Calculated properties

Formula	Space group	System	Method	K0 [GPa]
IrSi2	Fm-3m, #225	-	MACE-MPA-0 (machine-learned potential)	189
Sr2VO3	C2/m	-	DFT-PBEsol	122
Rb2SeI6	Fm-3m	-	vdW-DF-C09	20
Ta8Ni3Pt	I4122	-	PET-OMat-S (machine-learned potential)	212
CeIrAl4Sn2	P4/mmm, #123	-	DFT (r2SCAN)	79
Ta2NbN3	P-6, #174	-	PET-OMat-S (machine-learned potential)	299
Zn2HgTe3	P1, #1	-	PET-OMat-S (machine-learned potential)	37
Ir7In	Fm-3m	on the lattice of Pt7In	MACE-MPA-0 (machine-learned potential)	205